Calculated properties

Formula & Symmetry & Method & Remark & net magnetization [μB per atom] \\
\hline
SmOsSi$_{3}$ & I4mm & PBE & 4f moments left out & 0.00 \\
Al$_2$LuO$_6$Y & No. 11 & r2SCAN & - & 0.00 \\
RbBiO$_{3}$ & R$\bar{3}$ & PBE & - & 0.00 \\
Ni3SiC & Pm-3m & r2SCAN & - & 0.00 \\